First-principles data

HSE06-D3(BJ)//r2SCAN+rVV10 run on 4H-SiC(0001) with each outermost Si atom capped by a single OH, reaction O-H* + Hf(OtBu)4 → O-Hf(OtBu)3* + tBuOH (Hf(OtBu)4 = tetrakis(tert-butoxo)hafnium), simulation cell cross-section 1.80 nm² (remark: not checked against measurements; on the hexagonally stacked one of this polytype's two terraces; the gaseous product is hardly bound there) finished: reaction energy to the adsorbed products, relative to the separated reactants = -1.29 eV
r2SCAN+rVV10 run on pristine TiN(100), reaction Ru(chd)(CO)3 → Ru(chd)(CO)2* + CO* (Ru(chd)(CO)3 = tricarbonyl(1,3-cyclohexadiene)ruthenium) at a full inhibitor layer of ethanol (bound by EtOH → C2H5O* + ½ H2; 6.7 per nm²), less one molecule per cell,, simulation cell cross-section 1.78 nm² (remark: not checked against measurements) finished: reaction energy to the adsorbed products, relative to the separated reactants = 0.59 eV
rev-vdW-DF2//r2SCAN+rVV10 run on hydroxylated (-111) surface of monoclinic HfO₂ with terminal and bridging OH coverages of 2.3 and 2.3 nm⁻², respectively, reaction [C6H6N]* + HfCl4 → Cl* + [C6H6N]HfCl3 at a full inhibitor layer of aniline (bound by aniline + OH* → C6H6N* + H2O; 4.6 per nm²), less one molecule per cell,, simulation cell cross-section 1.31 nm² (remark: not checked against measurements) finished: reaction energy to the adsorbed products, relative to the separated reactants = -0.32 eV, E(separated products) − E(separated reactants) = 0.36 eV
r2SCAN+rVV10 run on amorphous MoO3 with 4.1 OH per nm² (a model of molybdenum's native oxide), reaction O-H* + Ru(EtCp)2 → O-Ru(EtCp)* + EtCpH (Ru(EtCp)2 = bis(ethylcyclopentadienyl)ruthenium) at a full inhibitor layer of butanethiol (bound by BuSH + OH* → C4H9S* + H2O; 4.1 per nm²), less one molecule per cell,, 1.46 nm² cell (remark: not checked against measurements; a spectator ligand has slipped on or left its metal; its electronic state is in doubt; one patch of a glass that a learned potential made; other bonds change too) finished: reaction energy to the adsorbed products, relative to the separated reactants = 0.52 eV
r2SCAN+rVV10 run on pristine Cu(111), reaction Ru(tmm)(CO)3 → Ru(tmm)(CO)2* + CO* (Ru(tmm)(CO)3 = tricarbonyl(trimethylenemethane)ruthenium) at a full inhibitor layer of HCOOH (bound by HCOOH → CHO2* + ½ H2; 6.7 per nm²), simulation cell cross-section 1.48 nm² (remark: not checked against measurements; the inhibitors move aside, over an unknown barrier) finished: reaction energy to the adsorbed products, relative to the separated reactants = 0.64 eV
HSE06-D3(BJ)//r2SCAN+rVV10 run on w-CoO(0001) with a bridging OH density of 5.7 × 10¹⁴ cm⁻² (Co native oxide model), reaction O-H* + MoO2Cl2 → O-MoO2Cl* + HCl at a full inhibitor layer of butanethiol (bound by BuSH + OH* → C4H9S* + H2O; 5.7 per nm²), less one molecule per cell,, simulation cell cross-section 1.40 nm² (remark: not checked against measurements) finished: E(separated products) − E(separated reactants) = -0.45 eV
rev-vdW-DF2//r2SCAN+rVV10 run on a-Al₂O₃ with an OH site density of 7.2 sites/nm², reaction Ru(acac)2(CO)2 → Ru(acac)2(CO)* + CO (Ru(acac)2(CO)2 = bis(acetylacetonato)dicarbonylruthenium), simulation cell cross-section 2.22 nm² (remark: not checked against measurements; one patch of a glass that a learned potential made; the slab has a lower form) finished: E(separated products) − E(separated reactants) = 0.28 eV
optB88-vdW//r2SCAN+rVV10 run on W(110) surface covered by half a monolayer of oxygen on triply coordinated sites in a (2×1) pattern, reaction Ru(tmm)(CO)3 → Ru(tmm)(CO)2* + CO* (Ru(tmm)(CO)3 = tricarbonyl(trimethylenemethane)ruthenium) at a full inhibitor layer of (dimethylamino)trimethylsilane (bound by SiMe3(NMe2) → SiC3H9* + C2H6N*; 1.2 per nm²), less one molecule per cell,, simulation cell cross-section 1.70 nm² (remark: not checked against measurements; other bonds change too) finished: reaction energy to the adsorbed products, relative to the separated reactants = -0.42 eV